At the r²SCAN+U level, CuF<sub>5</sub>Sc [C2/c] shows a Cu-site V<sub>zz</sub> of -22.1 ×10²¹ V/m², a (V<sub>xx</sub> − V<sub>yy</sub>)/V<sub>zz</sub> at the Cu site of 0.34, a Cu quadrupolar coupling magnitude of 117 MHz, a highest Cu NQR frequency of 59.9 MHz, a Sc-site V<sub>zz</sub> of -2.18 ×10²¹ V/m² and a (V<sub>xx</sub> − V<sub>yy</sub>)/V<sub>zz</sub> at the Sc site of 0.13.
At the r2SCAN level, Ac<sub>2</sub>HgO<sub>8</sub>Os [C2/m] shows an Ac-site V<sub>zz</sub> of -28.0 ×10²¹ V/m² and a (V<sub>xx</sub> − V<sub>yy</sub>)/V<sub>zz</sub> at the Ac site of 0.97.
According to r2SCAN, Ge<sub>6</sub>Ti<sub>2</sub>W [C222] has a Ti-site V<sub>zz</sub> of 1.48 ×10²¹ V/m², a (V<sub>xx</sub> − V<sub>yy</sub>)/V<sub>zz</sub> at the Ti site of 0.38, a Ti quadrupolar coupling magnitude of 8.84 MHz, a highest Ti NQR frequency of 1.87 MHz, a W-site V<sub>zz</sub> of -5.59 ×10²¹ V/m² and a (V<sub>xx</sub> − V<sub>yy</sub>)/V<sub>zz</sub> at the W site of 0.68.
According to r2SCAN, AmO<sub>6</sub>SbTi [P312] has a Ti-site V<sub>zz</sub> of 1.57 ×10²¹ V/m², a (V<sub>xx</sub> − V<sub>yy</sub>)/V<sub>zz</sub> at the Ti site of 0.07, a Ti quadrupolar coupling magnitude of 9.39 MHz, a highest Ti NQR frequency of 2.01 MHz, a Sb-site V<sub>zz</sub> of 2.24 ×10²¹ V/m² and a (V<sub>xx</sub> − V<sub>yy</sub>)/V<sub>zz</sub> at the Sb site of 0.06.
According to r²SCAN+rVV10, Cs<sub>2</sub>PaS<sub>6</sub>Sc<sub>2</sub> [C2/m] has a Cs-site V<sub>zz</sub> of -15.1 ×10²¹ V/m², a (V<sub>xx</sub> − V<sub>yy</sub>)/V<sub>zz</sub> at the Cs site of 0.01, a Cs quadrupolar coupling magnitude of 1.25 MHz, a highest Cs NQR frequency of 0.268 MHz, a Sc-site V<sub>zz</sub> of 0.60 ×10²¹ V/m² and a (V<sub>xx</sub> − V<sub>yy</sub>)/V<sub>zz</sub> at the Sc site of 0.03.
According to r2SCAN, MnRh<sub>5</sub>S<sub>8</sub> [F-43m] has a Mn-site V<sub>zz</sub> of 0.00 ×10²¹ V/m².
At the r2SCAN level, Ca<sub>4</sub>In<sub>2</sub>Sn<sub>5</sub> [P2/m] shows an In-site V<sub>zz</sub> of 6.61 ×10²¹ V/m², a (V<sub>xx</sub> − V<sub>yy</sub>)/V<sub>zz</sub> at the In site of 0.40, an In quadrupolar coupling magnitude of 123 MHz and a highest In NQR frequency of 20.3 MHz.
According to r²SCAN+rVV10, BrF<sub>2</sub>GeK [P2<sub>1</sub>/m] has a K-site V<sub>zz</sub> of 1.02 ×10²¹ V/m², a (V<sub>xx</sub> − V<sub>yy</sub>)/V<sub>zz</sub> at the K site of 0.57, a K quadrupolar coupling magnitude of 1.49 MHz, a highest K NQR frequency of 0.783 MHz, a Ge-site V<sub>zz</sub> of -17.4 ×10²¹ V/m² and a (V<sub>xx</sub> − V<sub>yy</sub>)/V<sub>zz</sub> at the Ge site of 0.32.
According to r2SCAN, aluminum vanadate (AlVO<sub>4</sub>) [C2/m] has an Al-site V<sub>zz</sub> of -1.80 ×10²¹ V/m², a (V<sub>xx</sub> − V<sub>yy</sub>)/V<sub>zz</sub> at the Al site of 0.70, an Al quadrupolar coupling magnitude of 6.37 MHz, a highest Al NQR frequency of 1.77 MHz, a V-site V<sub>zz</sub> of 2.39 ×10²¹ V/m² and a (V<sub>xx</sub> − V<sub>yy</sub>)/V<sub>zz</sub> at the V site of 0.52.
According to r2SCAN, Au<sub>6</sub>GaZn<sub>5</sub> [Cmmm] has a Ga-site V<sub>zz</sub> of -0.70 ×10²¹ V/m², a (V<sub>xx</sub> − V<sub>yy</sub>)/V<sub>zz</sub> at the Ga site of 0.36, a Ga quadrupolar coupling magnitude of 2.91 MHz and a highest Ga NQR frequency of 1.49 MHz.
At the r2SCAN level, MgAu5As [P4/mmm] shows a Mg-site V<sub>zz</sub> of -0.19 ×10²¹ V/m², a (V<sub>xx</sub> − V<sub>yy</sub>)/V<sub>zz</sub> at the Mg site of 0.00, a Mg quadrupolar coupling magnitude of 0.916 MHz, a highest Mg NQR frequency of 0.275 MHz, an As-site V<sub>zz</sub> of 10.5 ×10²¹ V/m² and a (V<sub>xx</sub> − V<sub>yy</sub>)/V<sub>zz</sub> at the As site of 0.00.
According to r2SCAN, Ag<sub>3</sub>CuSr<sub>6</sub> [P2<sub>1</sub>/m] has a Cu-site V<sub>zz</sub> of -2.19 ×10²¹ V/m², a (V<sub>xx</sub> − V<sub>yy</sub>)/V<sub>zz</sub> at the Cu site of 0.65, a Cu quadrupolar coupling magnitude of 11.6 MHz and a highest Cu NQR frequency of 6.22 MHz.